Si dangling bond (backed by three N) after F addition, near the interface of Si3N4 on the polar faces of Al0.25Ga0.75N, Al0.25Ga0.75N(000-1)/a-Si3N4, N face, interface 2, distance 5.1 Å into a-Si3N4; HISS (remark: one site in one model; shallow levels aren't counted; a lower structure may be missing); stable charge from the valence band maximum to the conduction band minimum of Al0.25Ga0.75N: 0.00 e